DFT results

At the r²SCAN level, a vacant O site with 2 additional H near the a-SiO₂/a-InGaZnO₄ interface (model #2) (1.8 Å into the amorphous SiO2 from interface 2) (remark: one site in one model; not checked against measurements) shows a binding energy against dissociation into 2 free H atoms (positive = bound), with charge +2 conserved of 5.03 eV, a binding energy against dissociation into 2 free H atoms (positive = bound), with charge +1 conserved of 4.22 eV, a binding energy against dissociation into 2 free H atoms (positive = bound), with charge 0 conserved of 4.87 eV and an E_bind(2 H) referenced to free atoms, positive for binding, at EF = EC of a-InGaZnO₄ of 5.03 eV.